First-principles data

## monoclinic HfO2, substitutional silver impurity at the hafnium site, charge -2, spin 1/2, about C1 symmetry, nucleus: Hf with 7 O at 1.99 to 2.27 Å, 3.7 Å from the atom with the most spin
HSE results
remark: hardly checked against measurements for such a metal; the isotropic part lacks core polarization
A_iso(¹⁷⁷Hf): 12.4 MHz
¹⁷⁷Hf dipolar HFC A_dip (A∥ = A_iso + 2A_dip): 1.18 MHz